Calculated properties

Cs2InBr4Cl (space group I4mm) was studied in hybrid DFT (HSE06), where its E_f equals -1.58 eV per atom. tetragonal AlNi2Mg (space group P4/mmm) was studied in DFT (LDA), where its E_f equals -0.46 eV per atom. rhombohedral SnGe8C (space group R3m) was studied in r²SCAN+rVV10 (remark: doubtful: it includes the strain energy of another functional's geometry), where its E_f equals 0.33 eV per atom. trigonal Ru2ZrHfN4 (space group P3m1) was studied in PET-OMat-S (machine-learned potential) (remark: doubtful: it includes the strain energy of another functional's geometry), where its E_f equals -0.60 eV per atom. Within SCAN, tetragonal Cr2LuYO8 (space group I-4m2) (FM ordering) (remark: doubtful: it includes the strain energy of another functional's geometry) is found to have an E_f of -2.87 eV per atom. Ce2S2Te (space group I4/mmm) was studied in PET-OMat-S (machine-learned potential), where its E_f equals -1.64 eV per atom. Within SCAN, trigonal Al6Cu3Pt (space group P3m1) (remark: doubtful: it includes the strain energy of another functional's geometry) is found to have an E_f of -0.54 eV per atom. Ba2NiPdO6 (space group R3) was studied in hybrid DFT (HSE06), where its E_f equals -1.35 eV per atom.